Computed values

* Mo + Pb system (two neutral atoms in free space), lowest electronic state found, relative to the separate atoms: scalar-relativistic CCSD(T) (remark: not checked against measurements) potential energy of interaction with the atoms 0.5 Å apart 3938.0 eV, potential energy of interaction with the atoms 0.6 Å apart 2179.3 eV, potential energy of interaction with the atoms 0.7 Å apart 1274.1 eV, potential energy of interaction with the atoms 0.8 Å apart 758.3 eV, potential energy of interaction with the atoms 0.9 Å apart 463.6 eV, potential energy of interaction with the atoms 1 Å apart 293.4 eV
* wurtzite AlN (space group P63mc, No. 186), P_{Al}, charge -3, spin 1/2, about C1 symmetry, nucleus: Al with 4 N at 1.85 to 1.90 Å, 4.67 Å from the atom with the most spin: HSE06 (remark: this charge is never the stable one; the isotropic part lacks core polarization) aluminum-27 A-tensor principal value closest to zero 10.8 MHz, ²⁷Al principal hyperfine constant A_ii (middle in magnitude) 11.0 MHz, largest-magnitude principal component of A(²⁷Al) 14.3 MHz
* AlCl2I* dissociation to AlCl2* + I* on the (110) face of the γ phase of TiAl, Al-terminated: rev-vdW-DF2 (remark: this method missed its lab check; the saddle is mainly another motion than the bond's breaking) activation energy (E_a) relative to the adsorbed reactant state 0.10 eV, TS energy vs. gas-phase reactant -2.02 eV
* an adlayer of atomic O on N-terminated ε-TaN(10-11), 1.12 nm² cell: optB88-vdW//rev-vdW-DF2 (remark: not checked against measurements; the surface itself rearranges; may be far too high, as forms that rebuild the surface were set aside) integral formation energy per adsorbate at 17.9 nm⁻², referred to gaseous O2 -2.74 eV
* reaction Mo(N(CH3)2)4* → Mo(CH3NCH2)(N(CH3)2)3* + H* on Mo(111): rev-vdW-DF2 (remark: this method puts whole depositions too far uphill) energy of reaction with all species adsorbed separately -1.06 eV
* the reaction RuF5* + SiH3* → RuF4* + SiH3F* on Ru(0001): harmonic transition-state theory on RPBE//rev-vdW-DF2 (remark: a lower path, on which other bonds change too, may exist; a reactant or product has no intact minimum; further bonds break past the saddle) log10 of the site-normalized forward rate constant in s⁻¹ at unit coverages, 200 °C -0.1, log10 of the site-normalized forward rate constant in s⁻¹ at unit coverages, 300 °C 2.1, log10 of the site-normalized forward rate constant in s⁻¹ at unit coverages, 400 °C 3.6
* amorphous In-Ga-Zn-O (In:Ga:Zn = 3:1:1), O atom (bonded to 2 In and 2 Zn; 3.05 Å from the defect) at interstitial H (charge -1; as H on metal; nearest metals Zn at 1.7 Å, In at 1.9 Å, Zn at 2.3 Å, In at 2.7 Å and In at 3.3 Å): HSE06 on r2SCAN geometries (remark: such values missed their lab check; a learned potential made the glass; usually not the lowest form at this charge; includes a lasting rearrangement of the glass) ¹⁷O C_Q 3.32 MHz
* COS on an otherwise clean Co(0001) surface, coverage 1.19 per nm², intact: vdW-DF2 (remark: the same calculation in r2SCAN+rVV10 missed its lab check; at best metastable, as a reacted form is lower in r2SCAN+rVV10) E_ads (negative for stable adsorption) -0.23 eV
* aqueous reaction C2H10O3Si3 (SMILES C[Si]1(C)O[SiH2]O[SiH2]O1) + HF → SiF(CH3)2(OSiH2OSiH2OH), undissociated molecules at 1 mol/L in pure water, no explicit solvent: LC-ωPBE-D3(BJ)/SMD//B3LYP-D4 (remark: checked against only a few measurements; the continuum hydrates HF too weakly) Gibbs free energy change for the reaction at 25 °C -19.4 kJ/mol
* InGaZnO4 (space group P2/m), Si on Ga's site next to Zn on Ga's site, Ga and Zn ordered in rows, charge +1, spin 1/2, about C1 symmetry, nucleus: In with 6 O at 2.16 to 2.23 Å, 4.63 Å from the atom with the most spin: DD-PBE0 on HSE06 geometries C_Q(¹¹⁵In) 185 MHz, atomic spin population (Voronoi partitioning) 0.000 electrons
* clean W(100), one impact of a neutral 15 eV He atom, incident along the normal, on a line that passes 1.46 Å from W at the top and 1.59 Å from W at the top, slab at 0 K: PBEsol on r2SCAN geometries (remark: not checked against measurements; one trajectory, not a mean; too near zero to tell its sign) total-energy difference, final state (relaxed slab, departed species at rest) minus initial state (undisturbed slab, free projectile) -0.01 eV
* Li + Ar system (two neutral atoms in free space), lowest electronic state found, head-on collision, by centre-of-mass energy: scalar-relativistic r2SCAN (remark: not checked against measurements) closest-approach distance at 1000 eV 0.2377 Å, closest-approach distance at 3000 eV 0.1243 Å
* amorphous In-Ga-Zn oxide (In:Ga:Zn = 2:2:1), H atom (of a hydroxyl; nearest O at 0.985 and 1.85 Å; its O has Zn at 1.99 Å (which has 4 O), In at 2.12 Å (6 O), In at 2.55 Å (6 O)) at interstitial H (charge +1; as a hydroxyl; nearest metals Zn at 2.5 Å, Zn at 2.7 Å, Ga at 2.8 Å, In at 2.8 Å and In at 2.9 Å): LAK on r2SCAN geometries (remark: such values missed their lab check, which had only other elements; a learned potential made the glass) ²H quadrupolar coupling constant (C_Q) 0.234 MHz, asymmetry parameter η of the electric field gradient tensor 0.04
* clean (001) surface of C54-TiSi2, reaction [C4H10O3P]H* + Hf(NMe2)4 → [C4H10O3P]Hf(NMe2)3* + HNMe2 (Hf(NMe2)4 = tetrakis(dimethylamido)hafnium) at a full inhibitor layer of butylphosphonic acid (bound by BuPO3H2 → PC4H10O3* + H*; 3.8 per nm²), 1.57 nm² cell, gas at 10 Pa: transition-state theory on rev-vdW-DF2//r2SCAN+rVV10 (remark: not checked against measurements; from a constrained structure, not a true saddle; other bonds change too; the slab has a lower form; the top may be a constrained point on the way into the layer; with estimated vibrations) E_a(from adsorbed state, 250 °C) in the Arrhenius rate law 0.35 eV, log k (base 10, k in s⁻¹) for the surface reaction from the adsorbed state at 250 °C 5.2, log10(k_−1/s⁻¹) for the reverse step at 250 °C 7.7, log10 of the reaction probability at 250 °C -8.0
* Cu + Ba system (two neutral atoms in free space), lowest electronic state found, spin-unrestricted: scalar-relativistic Hartree-Fock (remark: unlike r2SCAN's) number of spin-up minus spin-down electrons with the atoms 0.45 Å apart 5, number of spin-up minus spin-down electrons with the atoms 1.1 Å apart 3, number of spin-up minus spin-down electrons with the atoms 1.2 Å apart 3, number of spin-up minus spin-down electrons with the atoms 1.3 Å apart 3, number of spin-up minus spin-down electrons with the atoms 1.4 Å apart 3, number of spin-up minus spin-down electrons with the atoms 1.5 Å apart 3
* wurtzite GaN (space group P63mc, No. 186), O_{i}, charge 0, atom: O with 1 N at 1.46 Å and 2 Ga at 1.81 to 1.95 Å, part of the defect: HSE06 ΔSCF on r2SCAN geometries (remark: such values missed their lab check) O 1s BE shift referenced to the oxygen-on-nitrogen defect with charge +1 -0.72 eV
* GeS2 in the amorphous state, reaction S-S + HF → S-F + H-S of one molecule with one S-S bond, at one 2.02 Å bond picked for a low product and as typical, with the attacked S bonded to 1 S and 1 Ge, and the leaving S to 1 S and 1 Ge at an angle of 105° to the bond, at the transition state: r2SCAN+rVV10 (remark: a learned potential made the glass) imag. freq. (rest of host fixed) 156 cm-1, attacked sulfur to leaving sulfur distance 2.15 Å, r(S_attacked–F_molecule) 1.83 Å, d(F_molecule–H_transferred) 3.25 Å, d(S_leaving–H_transferred) 1.37 Å
* reaction Al(CH3CH(CH3)O)(C2H5)2* → Al(CH3CH(CH3)O)(C2H5)* + C2H5* on Al-terminated Al3Ti(110): harmonic transition-state theory on optB88-vdW//rev-vdW-DF2 (remark: the same calculation in rev-vdW-DF2 missed its lab check on barriers; no saddle, as the path falls straight to the products; a reactant or product has no intact minimum) log10 of the reverse rate constant in s⁻¹ at 300 °C, per site at unit coverages 10.3
* step in which adsorbed RhCl(PF3)2 and adsorbed Al react to give adsorbed Rh(PF3)2 and adsorbed AlCl on Rh(211): harmonic transition-state theory on rev-vdW-DF2 (remark: this method missed its lab check on barriers; a bond is so stretched that an adsorbate may be little more than its pieces; the barrier may be far too high, as the path may not begin at the reactant's lowest pose; only an estimate, as no saddle converged) log10 of the site-normalized forward rate constant in s⁻¹ at unit coverages, 200 °C 8.5, log10 of the site-normalized forward rate constant in s⁻¹ at unit coverages, 300 °C 9.2, log10 of the site-normalized forward rate constant in s⁻¹ at unit coverages, 400 °C 9.7
* zincblende InP (space group F-43m, No. 216), C_{P}, charge -1, Td symmetry, local vibrational mode: the only one, 3-fold degenerate: RPBE at r2SCAN's lattice vibrational wavenumber in the harmonic approximation using a cell with 64 sites and a single k point 523 cm-1
* silyl-transfer reaction NbCl5 + SiH2Cl2 → Nb(SiHCl2)Cl4 + HCl in the gas phase: ωB97X-D3(BJ) d(Nb–Si) of the new bond in the first product 2.55 Å, first-product Mayer bond order for the newly created Nb–Si bond 0.91, q_Hirshfeld(Nb) in product 1 0.60 e, newly formed H–Cl bond distance in product 2 1.28 Å, H–Cl Mayer bond order in the second product (new bond) 0.99
* clean Cu(111), O atom (in CH3O; bonded to C, and to 3 Cu of the surface) of reacted Ge(OMe)4 (split into C3H9GeO3 (on Cu) and CH3O (on Cu)), coverage 1.14 per nm²: PBEsol ΔSCF on r2SCAN+rVV10 geometries (remark: its lab check passed, but had no case like this; other products may be lower) O 1s XPS peak position on a Fermi-referenced binding-energy scale calibrated with one measured line 531.11 eV
* gas-phase reaction Si(CH3)3(OCH3) + Si(OH)3(Si(OH)3) → Si(CH3)3(Si(OH)3) + Si(OH)3(OCH3), second reactant: a molecular model of an oxygen vacancy, which is an Si-Si bond; surface modeled: silica: CCSD(T)//ωB97X-D3(BJ) (remark: not checked against measurements) molar reaction enthalpy Δ_rH at T = 298 K -17.2 kJ/mol
* gaseous IrCl(CO)3⁺, doublet, cation of: tricarbonylchloroiridium: ωB97X-D3(BJ) ∠(C–Ir–Cl)_max 159 degrees
* aqueous conversion of [Hf(C6H5O2)(OH)(H2O)5]²⁺ (dodecahedral, singlet, ligand bound by 1 phenolic O and 1 phenolic OH, protonated at coordinated phenolic O) to [Hf(C6H4O2)(H2O)5]²⁺ (capped trigonal prismatic, singlet, ligand bound by 2 phenolic O), balanced by liquid water; ligand, in any protonation state: catecholate: r2SCAN-D4/SMD//B3LYP-D4 with no outer waters (remark: not checked against measurements) ΔG⦵ at 25 °C -10.4 kJ/mol
* adsorbed SiCl2I2 on the Ru/Si-terminated (110) surface of CsCl-type RuSi: r2SCAN+rVV10//rev-vdW-DF2 (remark: the same calculation in rev-vdW-DF2 missed its lab check; some starts fell apart, so it may be short-lived) adsorption energy (negative values indicate binding) -1.16 eV, formation energy relative to HCl(g), SiH4(g), HI(g) and H2(g) -4.15 eV
* interstitial oxygen in a monoclinic HfO2(010) stack between TiN(001) electrodes, enriched by 7.5 O per nm², 9.9 Å from the electrode's outer plane at interface 2, in the monoclinic HfO2, 9.4×10¹³ per cm²: r2SCAN (remark: one site in one model; a lone defect's would differ; only one void was searched; not checked against measurements) ΔE_f at the gate-electrode Fermi level, O2 molecules as reference -0.12 eV
* Si_Ni substitution at the Σ3 (112)[1-10] STGB in CsCl-type NiAl, 1.24 solute atoms per nm²: r2SCAN shortest Si–Ni interatomic distance 2.23 Å, shortest Si–Al interatomic distance 2.49 Å, segregation-induced normal expansion of the grain boundary, relative to the undecorated boundary 0.03 Å
* H interstitial in amorphous In-Ga-Zn-O (In:Ga:Zn = 2:3:1): HSE06 (relaxed in HSE06) (remark: a learned potential made the glass; not checked against measurements; some of its traps are shallow in r2SCAN, and may ionise in a larger cell) standard deviation across sites of the energy of a hydroxyl next to two trapped electrons relative to the hydride in charge state -1 0.39 eV
* the gas-phase reaction Mo(CH2CHCH2)Cp(CO)2 → Mo(CH2CHCH2)Cp(CO) + CO: a collision-limit estimate on r2SCAN-D4//PBE0-D3(BJ) with Lindemann falloff (remark: not checked against measurements; a ground state's spin is unsure) log₁₀ k_ub (s⁻¹), upper bound at T = 300 °C and p(N2) = 100 Pa -2.4
* amorphous Si2N2O, one H2O molecule, at one cell's bottleneck, in a ring of 6 Si, 3 N and 3 O atoms, centred 1.4 Å from the nearest atom of the undisturbed glass, closest contact H to O 1.47 Å: transition-state theory on r2SCAN+rVV10 (remark: not checked against measurements; a learned potential made the glass; for the intact gas, which may also react with the glass; uncertain by an order of magnitude or more; a real film may be far more permeable) log_10 of the 200 °C dilute-gas permeability through that cell, expressed in mol s⁻¹ m⁻¹ Pa⁻¹ -64.5, log_10 of the 400 °C dilute-gas permeability through that cell, expressed in mol s⁻¹ m⁻¹ Pa⁻¹ -50.2, log_10 of the 900 °C dilute-gas permeability through that cell, expressed in mol s⁻¹ m⁻¹ Pa⁻¹ -35.8
* a Si vacancy near the interface of pseudomorphic Si0.75Ge0.25 on Si(001), 2.0 Å into the Si from interface 1, at a site bonded to 4 Si, Fermi level at the VBM of Si0.75Ge0.25, against Si: r2SCAN (remark: one site in one model; not checked against measurements) formation energy for a defect charge of -2 4.55 eV